DFT results

MoF₃(10-14) slab (R-3c), F termination above MoF / r2SCAN+U / outer atoms move out from slab middle (F) 0.21 Å
GeAsTe3 (P-31m), (10-12) surface, ending in Te over Te, GeAs, Te and Te / r2SCAN+rVV10 / outer atoms move out from slab middle (Te) -0.07 Å
Nb₆MoMn(100) slab (I4/mmm), Nb₆MoMn termination above Nb₆MoMn / DFT-r2SCAN / outer atoms move out from slab middle (Nb) -0.04 Å / outer atoms move out from slab middle (Mo) -0.19 Å / outer atoms move out from slab middle (Mn) -0.06 Å
BaSb₂O₆(10-11) slab (P-31m), 2 O termination above Sb / DFT-r2SCAN / outer atoms move out from slab middle (O) -0.06 Å
BaSn(PO4)2 (C2/m), (001) surface, ending in half a plane of Ba over O / DFT-r2SCAN / outer atoms move out from slab middle (Ba) -0.34 Å
Sc₂ZrO(010) slab (Cmmm), Sc termination above ZrO / DFT-r2SCAN / outer atoms move out from slab middle (Sc) -0.07 Å
Au₂SnF₈(1-11) slab (P-1), F termination above F and AuF / r2SCAN+rVV10 / outer atoms move out from slab middle (F) -0.13 Å
Pt₂In₃(0001) slab (P-3m1), In termination above Pt / DFT-r2SCAN / outer atoms move out from slab middle (In) -0.03 Å
TaSi(011) slab (Immm), Si termination above Ta / DFT-r2SCAN / outer atoms move out from slab middle (Si) 0.09 Å
CuB4O7 (Cmcm), (010) surface, ending in O over 2 B (out of B2O4), Cu, 4 O (out of B2O4) and 2 O / DFT-r2SCAN / outer atoms move out from slab middle (O) -0.07 Å
scheelite LuNbO4 (I41/a), (112) surface, ending in O over 2 O / DFT-r2SCAN / outer atoms move out from slab middle (O) -0.07 Å
BaCa(CO₃)₂(10-1) slab (P2₁/m), O termination above BaCO / DFT-r2SCAN / outer atoms move out from slab middle (O) -0.86 Å